1. AlHI(a) → AlI(a) + H(a) on the Al-terminated (110) face of Al3Ta: harmonic transition-state theory on rev-vdW-DF2 (remark: this method missed its lab check on barriers) log10 of the forward rate constant in s⁻¹ (200 °C) 7.3, log10 of the forward rate constant in s⁻¹ (300 °C) 8.4, log10 of the forward rate constant in s⁻¹ (400 °C) 9.2
2. the reaction CH3C(O)C(CH)CH2* + O* → CH2C(CH)C(CH2)O* + OH* on Ru(10-11): harmonic transition-state theory on optB88-vdW//rev-vdW-DF2 (remark: the same calculation in rev-vdW-DF2 missed its lab check on barriers; the barrier may be too low, as DFT didn't follow the whole path) log10 of the forward rate constant in s⁻¹ (200 °C, per site at unit coverages) 0.5, log10 of the forward rate constant in s⁻¹ (300 °C, per site at unit coverages) 2.6, log10 of the forward rate constant in s⁻¹ (400 °C, per site at unit coverages) 4.2, log10 of the backward rate constant in s⁻¹ (300 °C, per site at unit coverages) 6.1